{"compound": "AuMgScSn", "space_group": "Pmmm", "system": "119Sn Mössbauer effect", "method": "r2SCAN meta-GGA", "δ_IS (Sn, rel. to CaSnO₃ or SnO₂) [mm/s]": 1.94, "Sn quadrupole splitting [mm/s]": -1.87, "electric field gradient V_zz at Sn [×10²¹ V/m²]": 20.3, "(V_xx − V_yy)/V_zz at the Sn site": 0.85}